Calculated properties

According to DFT-PBEsol, Sn5GeS2Se2Te2 in Cm, #8 (remark: doubtful: the cell and its end members may not have kept one structure) has an energy of mixing ΔE_mix (reference states: Ge3SSeTe and Sn3SSeTe, both in space group Cm) of 12.98 meV per atom.
According to optB88-vdW, SnGe2SSeTe in Cm, #8 has an energy of mixing ΔE_mix (reference states: Ge3SSeTe and Sn3SSeTe, both in space group Cm) of 14.41 meV per atom.